DFT results

hydrolytic cleavage of the silicon–carbon bond of the low-k organosilicate model compound Si(OH)₃-CH₃ by H₃O⁺ in aqueous acid, 1 M etchant, +2 explicit H2O, dissociative route
functional: ωB97M-V/SMD//B3LYP-D4
remark: this method missed its lab check; probably too high, as the hydronium must stay beside the bond
overall free-energy barrier ΔG‡ (25 °C, largest climb from the reactants or any earlier minimum): 164.0 kJ mol⁻¹
log10 of the pseudo-first-order Eyring rate constant per bond in s⁻¹ at 25 °C and 1 mol/L etchant: -15.9
log10 k_Eyring (second order, per bond, k in L mol⁻¹ s⁻¹, dilute limit, 25 °C): -15.9

C-type Y₂O₃, Bi_Y, most favourable atomic arrangement for each defect charge
functional: HSE06
remark: not checked against measurements
formation energy relative to the unstrained crystal at -1.5% hydrostatic volume strain, charge -2, Fermi energy at the valence band edge: 234 meV
formation energy relative to the unstrained crystal at +1.5% hydrostatic volume strain, charge -2, Fermi energy at the valence band edge: -232 meV
change in defect formation energy at -2% biaxial strain in the (001) plane, most favorable orientation, charge state -2, Fermi level at the VBM: 237 meV
change in defect formation energy at +2% biaxial strain in the (001) plane, most favorable orientation, charge state -2, Fermi level at the VBM: -457 meV
change in defect formation energy at -1% strain under uniaxial stress along [110] for charge state -2, most favorable orientation, Fermi level at the VBM: 31 meV
change in defect formation energy at +1% strain under uniaxial stress along [110] for charge state -2, most favorable orientation, Fermi level at the VBM: -97 meV

beta-Ga2O3 (C2/m), N on O's site next to a vacancy of Ga, on the Ga site with 4 O neighbours at a mean 1.84 Å and the O site with 3 Ga neighbours at a mean 1.87 Å, net spin 1 μB at charge -1 and 0 μB at charge -2, in a metastable form at charge -2
functional: DD-r2SCAN
remark: one charge is never the lowest (negative U); such values missed their lab check
Franck–Condon energy EFC in final charge state -1, from the ground-state geometry of initial charge state -2: 1.92 eV
Huang–Rhys factor in charge state -1, starting from the geometry of charge state -2: 68
effective phonon energy at charge -1, -1/-2 configuration coordinate: 25 meV
Franck–Condon energy EFC in final charge state -2, from the ground-state geometry of initial charge state -1: 1.66 eV
Huang–Rhys factor in charge state -2, starting from the geometry of charge state -1: 50
effective phonon energy at charge -2, -1/-2 configuration coordinate: 29 meV

Si(111)–SiO₂ interface, O atom (bonded to 2 Si at 1.62 to 1.65 Å with an angle of 137°; 3.8 Å from the defect's centre; 0.5 Å into the amorphous SiO2 from the interface) at a Si dangling bond (backed by three Si, a centre of the Pb family) (charge +1; 1.5 Å into the Si from the interface) in a stack
functional: r2SCAN ΔSCF on HSE06 geometries
remark: atoms' shifts narrowly missed their lab check; one small model of the interface; a final state kept from drawing electrons into an empty level
O 1s CLS vs. the same atom with the defect absent: 0.30 eV

iodine-doped 2H-MoSe₂ (P63/mmc) at a doping concentration of 2.0×10²¹ cm⁻³ (6.25% of Se sites), layered bulk, neutral dopants in a periodic supercell, undoped r2SCAN+rVV10 lattice parameters, without SOC
functional: HSE06 on r2SCAN+rVV10 geometries
remark: not checked against measurements; its carriers are neither clearly free nor bound; the conduction band edge is ill-defined
shift on doping of the fourth-lowest level into which the conduction band edge splits (majority spin): 0.173 eV
spectral weight of the fourth-lowest level into which the conduction band edge splits (majority spin): 13 %

a-InZnO (In:Zn = 1:1), O atom (bonded to 3 In and 1 Zn; 2.92 Å from the defect) at an O vacancy holding two H (charge 0; as two H on metals; the missing O was bonded to 2 In and 2 Zn; nearest metals Zn at 2.0 Å, In at 2.1 Å, Zn at 2.5 Å, In at 2.7 Å and In at 3.4 Å)
functional: r²SCAN
remark: not checked against measurements; a learned potential made the glass; the structure isn't a minimum in HSE06; with the core hole its sign may differ
initial-state O 1s core-level binding energy shift relative to the O average in the defect-free film: 0.07 eV
defect-induced initial-state shift in the O 1s binding energy of the same atom: -0.17 eV

a-GaZnO (Ga:Zn = 1:1), O atom (bonded to 2 Ga and 1 Zn; 3.97 Å from the defect) at an O vacancy holding one H (charge -1; as H on metal; the missing O was bonded to 2 Ga and 1 Zn; nearest metals Ga at 1.2 Å, Ga at 1.8 Å, Zn at 2.1 Å, Ga at 3.4 Å and Ga at 3.7 Å)
functional: r²SCAN
remark: not checked against measurements; a learned potential made the glass; metals trap two of the electrons; without the cell's charged background, about 0.2 eV higher per unit of positive charge; with the core hole its sign may differ
initial-state O 1s core-level binding energy shift relative to the O average in the defect-free film: 0.20 eV
defect-induced initial-state shift in the O 1s binding energy of the same atom: 0.08 eV

amorphous InGaZnO_x (In/Ga/Zn molar ratio 10/1/1), In atom (bonded to 5 O; 3.05 Å from the defect) at an O vacancy holding two H (charge 0; as two H on metals; the missing O was bonded to 3 In and 1 Ga; nearest metals Ga at 1.8 Å, In at 2.3 Å, In at 2.4 Å, In at 2.5 Å and In at 3.6 Å)
functional: r²SCAN
remark: such values missed their lab check, which had only other elements; a learned potential made the glass; includes a lasting rearrangement of the glass
¹¹⁵In C_Q: 190 MHz
EFG asymmetry parameter η: 0.68

(101)-oriented α-cristobalite SiO₂ with a single-silanol surface concentration of 4.9 × 10¹⁴ cm⁻², V atom (in ClH2NOV; bonded to O, N and Cl, and to O of the surface) of the adsorbed product of the step O-VOCl2* + NH3 → O-VOCl(NH2)* + HCl (earlier: VOCl3 binds at O-H and loses Cl as HCl), at a coverage of 0.61/nm²
functional: r2SCAN ΔSCF on r2SCAN+rVV10 geometries
remark: not checked against measurements; the product may have lower forms; less sure, as electrons probably drifted into a level that the hole pulls down; less sure for a transition metal in a compound
V 2p3/2 core-level shift relative to V bonded to O and 3 Cl in gas-phase VOCl₃: -1.23 eV
CLS_FS of V 2p3/2 with respect to V bonded to O and 3 Cl in gaseous VOCl₃: -0.76 eV

TiB2 (P6/mmm), Ga migration by the interstitial mechanism
functional: r²SCAN
remark: not checked against measurements
migration barrier within the (001) plane: 3.02 eV
migration energy for three-dimensional diffusion: 3.22 eV
energy of the true interstitial relative to the lowest-energy configuration, in which it occupies a host site: 2.56 eV
activation energy for migration as a true interstitial, with no stop on a host atom's site: 0.47 eV

rutile SnO₂(110) after hydroxylation to 4.7 terminal and 4.7 bridging OH per nm² and Br exchange of 2.3 OH per nm², 1.29 nm² surface cell
functional: rev-vdW-DF2//r2SCAN+rVV10
remark: sensitive to the slab's thickness
surface-modification-induced change in vacuum level relative to the electrostatic potential at the slab center: 0.43 eV

wurtzite AlN (P63mc), Ga on Al's site next to interstitial N, charge -3, C1 but nearly Cs symmetry, local vibrational mode: the only one found about its light atoms, mainly a stretch of Al-N
functional: r²SCAN
isotopic shift in harmonic frequency on replacing the defect's ¹⁴N with ¹⁵N: -7.4 cm^-1

formation of CH₃* and OH* from CH₃OH* on ruthenium (0001) precovered with C₂H₅ at an areal density of 5.9 × 10¹⁴ cm⁻², surface cell area 1.02 nm²
functional: RPBE//rev-vdW-DF2
remark: the program warned about an electronic state; a lower path, on which other bonds change too, may exist; it binds differently on the clean surface
transition-state energy relative to that on the clean surface, both referenced to the gas phase: 1.28 eV

zircon-type ZrSiO₄, Zn_Si
functional: r²SCAN
closest zinc–oxygen distance, charge state -1: 1.82 angstrom
Δr(Zn) from the lattice site, q = -1: 0.01 angstrom
closest zinc–oxygen distance, charge state -2: 1.86 angstrom
Δr(Zn) from the lattice site, q = -2: 0.01 angstrom

boron in place of an nickel atom in amorphous Ni₆₀Nb₄₀, site-averaged
functional: RPBE on r2SCAN geometries
remark: not checked against measurements; a learned potential made the glass; some hops differ from the host atom's; only 2 sites gave a value; sites were chosen for an easy hop of the host's atom
solute–vacancy binding energy for an adjacent Ni vacancy (positive = attraction): 0.13 eV

hexagonal Mo1 P1 (P-6m2), Cdᵢ diffusion
functional: RPBE on r2SCAN geometries
remark: not checked against measurements
migration barrier within the (001) plane: 1.27 eV
migration energy for three-dimensional diffusion: 2.25 eV
solution energy at the highest saddle point, relative to bulk Cd: 9.01 eV
energy of the true interstitial relative to the lowest-energy configuration, in which it occupies a host site: 1.08 eV
activation energy for migration as a true interstitial, with no stop on a host atom's site: 1.18 eV

NiSi2 (Fm-3m), interstitial F, most stable site, F next to 8 Si and 6 Ni, F taken from F2 gas
functional: r2SCAN+rVV10 on rescaled r2SCAN geometries
remark: not checked against measurements
solution energy without ZPE correction: -0.43 eV
solution energy with zero-point vibrational energy (ZPVE) evaluated at the r2SCAN level: -0.42 eV

Σ51 (551)[1-10] symmetric tilt grain boundary in fcc Cu, stretched perpendicular to the GB plane at 0 K, in-plane lattice parameters fixed, bicrystal of 48 sites, 2.5 Å minimum width, GBs 12 Å apart, energy cutoff of 450 eV, strain measured from the undoped bicrystal length, tension taken as positive
functional: PBEsol
normal stress at 18% strain: 18.3 GPa
normal stress at 21% strain: 19.8 GPa
normal stress at 22.5% strain: 20.6 GPa
normal stress at 23.25% strain: 20.8 GPa

In_Hf point defect close to the interface of amorphous HfO₂ on amorphous InGaZnO₄, a-HfO₂ side of interface 1, 5.7 Å in, bonded to 7 O, EF = E_VBM of amorphous InGaZnO₄, against elemental tetragonal In and hcp Hf
functional: HSE06
remark: one site in one model; a hybrid's energy for a metal is a doubtful reference; not checked against measurements
formation energy (q = 0): 7.82 eV
formation energy (q = -1): 8.95 eV

supported Pt_5 cluster on 1L PtSe₂ (1T polytype), unreacted with the surface
functional: rev-vdW-DF2
remark: the same calculation in r2SCAN+rVV10 missed its lab check; rests on an intact structure that is metastable against reacting with the surface
flat-lying to heaped or upright conversion energy: -0.66 eV

orthorhombic Si1 Ti1 (Pnma), vacancy-mediated migration of Mo, Ti-site substitution plus Ti vacancy, b < c < a cell convention, element-rich limits at the elemental phases or spontaneous vacancy onset, ignoring other compounds
functional: RPBE on r2SCAN geometries
remark: the same calculation in r2SCAN missed its lab check; diffusion in real samples may be far faster
Q with thermal equilibrium vacancies (Ti-rich limit): 6.45 eV
Q with thermal equilibrium vacancies (Si-rich limit): 4.97 eV

Ge(100)-(2×1), with one H on each dimer atom, etch step (*Ge)2(*GeH)GeF + HF(g) + NH3(g) → (*Ge)2GeF2 + *GeH2 + NH3(g) (HF breaking the Ge-Ge dimer bond, with NH3 as the proton's relay), 1.28 nm² cell
functional: rev-vdW-DF2//r2SCAN+rVV10
remark: not checked against measurements
combined adsorption energy E_ads of both molecules in the pre-reaction complex (negative if favourable): -1.19 eV

amorphous InGaZnO_x (In/Ga/Zn molar ratio 2/1/2), O atom (bonded to 1 In, 1 Ga and 1 Zn; 3.30 Å from the defect) at interstitial H (charge -1; as a hydroxyl; nearest metals Zn at 2.3 Å, Zn at 2.4 Å, In at 2.4 Å, Zn at 2.5 Å and Ga at 3.3 Å)
functional: HSE06 on r2SCAN geometries
remark: such values missed their lab check; a learned potential made the glass; it may ionize in a larger cell; metals trap two of the electrons, and in HSE06 such forms are almost never as stable as charge +1
C_Q (e²qQ/h) of ¹⁷O: 4.57 MHz

exchange reaction TaH(CH₃O)₄(g) + AlH₃(g) → TaH₂(CH₃O)₃(g) + AlH₂(CH₃O)(g)
functional: collision-limit rate theory on ωB97M-V//ωB97X-D3(BJ)
remark: not checked against measurements; no saddle was found, and the real rate may be far lower; the pair may be trapped as a complex
log₁₀ of the upper-bound fraction of reactive collisions at 100 °C (infinite-pressure limit): -0.2
log₁₀ of the upper-bound fraction of reactive collisions at 200 °C (infinite-pressure limit): -0.1
log₁₀ of the upper-bound fraction of reactive collisions at 300 °C (infinite-pressure limit): -0.1

Si(100)-(2×1) with the dangling bond of each dimer atom saturated by H, band of the bend of CH bonded to two C and Hf (mixed with the C-C stretch of CH bonded to two C and Hf; the 4th highest in wavenumber of 6 such; 2 modes per cell) at the reacting site after the step Si-H* + Hf(MeCp)2Me(OMe) → Si-Hf(MeCp)2(OMe)* + CH4, cell area 1.2 nm²
functional: PBEsol
remark: the product may have lower forms
intensity-weighted centroid of the harmonic frequencies: 926 cm^-1

bare ZrN(100) following hydrogen adsorption, 1.2 × 10¹⁴ cm⁻² H added, removal of one surface atom as ZrH(g), 0.84 nm² surface cell
functional: r2SCAN+rVV10
remark: not checked against measurements; an upper bound
ΔE_rem (minimum over sites found, any ligands supplied by the surface): 8.63 eV

clean W(110) surface, C atom (in CH3; bonded to 3 H, and to 3 W of the surface) of the adsorbed product of the step GaMe3 → GaMe2* + Me*, at a coverage of 0.88/nm²
functional: r2SCAN on r2SCAN+rVV10 geometries
remark: the product may have lower forms
ground-state QTAIM charge of C: -0.66 e
net Bader charge of the core-ionized carbon atom, core-hole charge included: -1.30 e
Bader electrons gained by the adsorbate upon core-hole creation (overestimates the charge transfer): 0.65

the aqueous conversion of [Ni(CH2N5)2(OH)(H2O)3]⁻ (octahedral, triplet, ligand bound by 2 ring N) to [Ni(CH2N5)2(OH)(H2O)2]⁻ (square pyramidal, triplet, ligand bound by 2 ring N), balanced by liquid water; ligand, in any protonation state: 5-aminotetrazolate
functional: r2SCAN-D4/SMD//B3LYP-D4 with no outer waters
remark: not checked against measurements; a species may have a lower form
standard Gibbs energy difference (products − reactants) at 25 °C: 2.1 kJ mol⁻¹

Si2N2O on Si(001), O atom (bonded to 2 Si at 1.65 to 1.66 Å with an angle of 131°; 0.7 Å from the defect's centre; 3.3 Å into the amorphous Si2N2O from the interface) at an N vacancy (charge 0; spin moment 1 μB; 2.7 Å into the amorphous Si2N2O from the interface) in a stack
functional: HSE06 ΔSCF
remark: atoms' shifts narrowly missed their lab check; one small model of the interface; the mean of any spin-split line; atoms move off their sites
O 1s CLS vs. the same atom with the defect absent: 0.12 eV

freestanding ZrO₂ membrane with (100) faces and 6 cation layers, derived from the polar oIII polymorph (Pca2_1), polar axis c, 1×2 cell, bare surfaces, 1 Hf substituting for Zr per 51 Å² cell, dopants in the second cation layer
functional: r2SCAN+rVV10
remark: not checked against measurements; the doped film is only metastable
average effective coordination number of Hf: 6.2
mean hafnium bond length ⟨d⟩: 2.109 angstrom
mean Hf Bader charge: 2.65 e
average change in host bond vectors far from the dopant sites: 0.00 angstrom

cubic Al1 Rh1 (Pm-3m), dissolved Sc, chemical-potential range limited by precipitation of the pure elements or by vacancies forming spontaneously, without other compounds as competing phases
functional: optB86b-vdW on r2SCAN geometries
remark: the same calculation in r2SCAN missed its lab check
equilibrium activation energy Q for diffusion via Al vacancies in the Rh-rich limit, measured from its lowest-energy site: 2.14 eV
activation energy for Al-vacancy-mediated diffusion at equilibrium under Al-rich conditions, referenced to the most stable site: 3.87 eV

Cu(acac)2* → Cu(acac)* + acac* step on θ-phase CuAl₂(001), Al-terminated, bearing 2.7 adsorbed CH₃CH(CH₂)CH₃ per nm², 1.83 nm² cell, acac: acetylacetonate
functional: harmonic transition-state theory on RPBE//rev-vdW-DF2
remark: the surface itself rearranges; the layer rearranges into a higher form than its reference, and a lower one may exist; the search may have missed a lower arrangement of the layer; may be too fast, as any rise to the separated fragments isn't counted
log₁₀ of the reaction probability per gas-surface collision at 300 °C, without blocking by the layer: -7.5